First-principles data

[DD-PBE0 on r2SCAN geometries] a-SiO₂ (1 OH : 6 Si) with a single Mo interstitial, charge +1, mean over cells (remark: not checked against measurements; the glass is a bond-switching model; a lower path may be missing; a saddle is unconfirmed): activation barrier for moving 10 Å from the ground-state site = 3.51 eV
[DD-PBE0 on r2SCAN geometries] Mo_i in amorphous HfAl₂O₅, charge 0, mean over cells (remark: not checked against measurements; a learned potential made the glass; a saddle is unconfirmed; a lower path may be missing): activation barrier for moving 10 Å from the ground-state site = 3.39 eV
[HSE06 on r2SCAN geometries] Al_i in amorphous TiSi₂O₆, charge +3, mean over cells (remark: not checked against measurements; a learned potential made the glass): activation barrier for moving 10 Å from the ground-state site = 3.02 eV
[DFT (r2SCAN)] In_i in amorphous SiO₂, charge +1, mean over cells (remark: this method missed its lab check; a learned potential made the glass): activation barrier for moving 10 Å from the ground-state site = 0.85 eV
[DFT (r2SCAN)] iridium interstitial in methylated silica glass (SiCOH) with two methyls per three silicon atoms, charge +1, mean over cells (remark: not checked against measurements; the glass is a bond-switching model; a saddle is unconfirmed; a lower path may be missing): activation barrier for moving 10 Å from the ground-state site = 3.21 eV
[PBEsol on r2SCAN geometries] one excess K atom in amorphous carbon hydrogenated to 36 at.% H, charge 0, mean over cells (remark: not checked against measurements; the glass is a bond-switching model; charge or spin leaves the guest in some cells; an electronic state is unsure): activation barrier for moving 10 Å from the ground-state site = 1.39 eV
[HSE06 on r2SCAN geometries] an extra Mg atom in amorphous InGaZnO4, charge +2, mean over cells (remark: not checked against measurements; a learned potential made the glass): activation barrier for moving 10 Å from the ground-state site = 2.36 eV
[PBEsol on r2SCAN geometries] Mg_i in amorphous Si₃N₄, charge 0, mean over cells (remark: not checked against measurements; a learned potential made the glass; the guest binds to a flaw of the glass in some cells): activation barrier for moving 10 Å from the ground-state site = 3.50 eV
[r2SCAN+rVV10 on r2SCAN geometries] an extra Tl atom in organosilicate glass (SiCOH) with two methyl groups to three Si, charge +1, mean over cells (remark: not checked against measurements; the glass is a bond-switching model): activation barrier for moving 10 Å from the ground-state site = 0.86 eV
[DFT (r2SCAN)] amorphous silicon oxycarbide with 9% C and without H, containing one interstitial Li atom, charge +1, mean over cells (remark: not checked against measurements; the glass is a bond-switching model): activation barrier for moving 10 Å from the ground-state site = 0.78 eV
[DD-PBE0 on r2SCAN geometries] an extra K atom in hydrogenated amorphous silicon, with 10% H, charge +1, mean over cells (remark: not checked against measurements; a learned potential made the glass; an electronic state is unsure; a saddle is unconfirmed; a lower path may be missing): activation barrier for moving 10 Å from the ground-state site = 3.30 eV
[HSE06 on r2SCAN geometries] an extra Cd atom in amorphous Al2O3, charge +2, mean over cells (remark: not checked against measurements; a learned potential made the glass; a lower path may be missing): activation barrier for moving 10 Å from the ground-state site = 3.35 eV